{"compound": "Y3IrCu3", "space_group": "C2/m", "method": "r2SCAN meta-GGA", "theoretical VBM–CBM gap [eV]": 0.0}
{"compound": "Sc4CoIr", "space_group": "C2/c", "method": "r2SCAN meta-GGA", "average Bader volume of Sc [Å³]": 13.3, "average Bader volume of Co [Å³]": 25.4, "average Bader volume of Ir [Å³]": 39.4}
{"compound": "Ba2AgAu3Sb4", "space_group": "P-4m2", "method": "r2SCAN+rVV10", "partial DOS of Ba 5d states at EF per eV and Ba atom": 0.25, "partial DOS of Ag 4d states at EF per eV and Ag atom": 0.089, "partial DOS of Au 5d states at EF per eV and Au atom": 0.16, "partial DOS of Sb 5s states at EF per eV and Sb atom": 0.035, "partial DOS of Sb 5p states at EF per eV and Sb atom": 0.57}
{"compound": "InGa2Al2", "space_group": "P4/mbm", "method": "r2SCAN meta-GGA", "Ga quadrupolar coupling magnitude [MHz]": 20.7, "highest Ga NQR frequency [MHz]": 10.4, "electric field gradient (EFG) Vzz at aluminum nuclei [×10²¹ V/m²]": 0.57, "quadrupole asymmetry parameter for aluminum": 0.20, "Al quadrupolar coupling magnitude [MHz]": 2.03, "highest Al NQR frequency [MHz]": 0.605}